formula	system	functional	remark	ΔE_B(Ru 3d5/2) relative to the substrate line [eV]	initial-state term of ΔE_B(Ru 3d5/2) relative to the substrate line [eV]	screening component of the substrate-referenced ruthenium 3d5/2 binding-energy shift [eV]
clean (110)-oriented RuAl surface	surface Ru atom (bonded to 6 Al and 4 Ru, and to Zn of the adsorbate; 0.1 Å above the adsorbate-free surface's top heavy atom; one of 2 alike) beside intact adsorbed ZnMe2, coverage 1.00 × 10¹⁴ cm⁻²	r2SCAN ΔSCF on r2SCAN+rVV10 geometries	its lab check passed, but had no case like this; at best metastable, as a reacted form is lower	0.12	0.22	-0.10